Simulation summary

HSE predicts that SrPb2CrF8 (P-1) has a theoretical direct gap E_g^dir of 3.92 eV and a theoretical band gap with SOC of 3.48 eV.
r²SCAN+rVV10 predicts that Tl2Pb3ZrSe6 (No. 12) has a theoretical direct gap E_g^dir of 1.21 eV and a theoretical band gap with SOC of 0.49 eV.
r²SCAN+rVV10 gives PbY2I2 (No. 164) a theoretical direct gap E_g^dir of 0.72 eV and a theoretical band gap with SOC of 0.00 eV.
HSE gives CsCuZrBr6 (No. 5) a theoretical direct gap E_g^dir of 3.05 eV and a theoretical band gap with SOC of 3.04 eV.
HSE predicts that Tl3Ce2ScS6 (No. 12) has a theoretical direct gap E_g^dir of 2.44 eV.
r²SCAN+rVV10 gives Ga3Cl7 (Pna21) a theoretical direct gap E_g^dir of 4.35 eV.
HSE gives SrIrO3 (C2/c) a theoretical direct gap E_g^dir of 0.59 eV.
HSE predicts that NaCrGeS3 (P21/m) has a theoretical direct gap E_g^dir of 1.90 eV.